First-principles data

optB88-vdW run on ZnPd9Ta2 (#123), substitutional Ti impurity at the Ta site, 1 in 8 (remark: doubtful) finished: density of states within about 0.4 eV of the Fermi level = 0.259 states/eV per atom
r2SCAN run on BiSc4S2 (#11), substitutional Pb impurity at the Bi site, 1 in 4 finished: density of states within about 0.4 eV of the Fermi level = 0.575 states/eV per atom
HSE06 run on Au2Cu3InSn6 (R-3), neutral Cu vacancy (next to 1 Au, 1 In and 6 Sn), 24-atom cell finished: density of states within about 0.4 eV of the Fermi level = 0.343 states/eV per atom
AM05 run on GaCo2Fe (#225), substitutional Au impurity at the Fe site, 1 in 8 finished: density of states within about 0.4 eV of the Fermi level = 0.617 states/eV per atom, spin polarisation near the Fermi level = -27.56 %, largest spin moment on one atom = 2.735 μB
PET-OMat-S (machine-learned potential) run on Ru4W (#87) finished: elastic constant C44 = 204.7 GPa, highest zone-centre vibration of the computed cell = 191.0 cm⁻¹, Poisson's ratio (Hill average) = 0.276, longitudinal speed of sound in a polycrystal = 5.972 km/s, transverse speed of sound in a polycrystal = 3.323 km/s, elastic Debye temperature = 454.0 K
PBEsol run on Al2Ni3 (#43) finished: lowest optical phonon at the zone centre (negative if imaginary) = 111.0 cm⁻¹
PBEsol run on RhPtAl2 (Cmmm), neutral Rh vacancy, 32-atom cell, from the pure elements finished: formation energy = 2.3 eV
HSE06 run on KNCO (#160), substitutional Si impurity at the N site, 1 in 16 finished: net spin moment of the cell = 1 μB, largest spin moment on one atom = 0.178 μB
PET-OMAD-S (machine-learned potential) run on Mo4W2Nb(100) surface (#107), 6.3 Å film (remark: doubtful: the cells may differ in a second way, such as a distortion that only some of them made, so their differences needn't come from the stated change) finished: surface energy = 3.7 J/m2
HSE06 run on In5AlAs2Sb4 (P1), neutral Sb vacancy (site 4 of 4), 36-atom cell finished: computed gap between filled and empty levels = 0.000 eV
HSE06 run on TiZrBa2O6 (#225), neutral Zr on the Ba site, 30-atom cell, from the pure elements (remark: doubtful: the cell isn't fully relaxed) finished: formation energy = 2.6 eV
SCAN+rVV10 run on L12 SnNi3 (#221), substitutional Zn impurity at the Sn site, 1 in 8 finished: substitution energy = 0.6 eV